Computed values

When the band of the Si-H stretch of SiH bonded to three Si (2 modes per cell) at the reacting site before the step Si-H* + SiMe3Cl → Si-SiMe3* + HCl on H-terminated Si(100)-(2×1) (one H per dimer atom) (simulation cell of 1.2 nm²) is calculated with r2SCAN+rVV10, the average length of the bonds undergoing the stretching vibration is 1.493 Å and the Cartesian interatomic force constant along the bond is 16.1 eV/Å². We ran rev-vdW-DF2 on the band of the N-C stretch of CH2 bonded to C and N (mixed with the N-C stretch of CH3 bonded to N; skeletal bend at Hf bonded to two N and two O; 2 modes per cell) at the reacting site after the step O-H* + O-Hf(NEtMe)3* → (O)2Hf(NEtMe)2* + HNEtMe (earlier: Hf(NEtMe)4 binds at O-H and loses NEtMe as HNEtMe) on a-SiO2 (4.1 OH/nm²) (simulation cell of 1.5 nm²) (remark: one small patch, and a learned potential made the glass; the product may have lower forms) and found that its average length of the bonds undergoing the stretching vibration is 1.464 Å.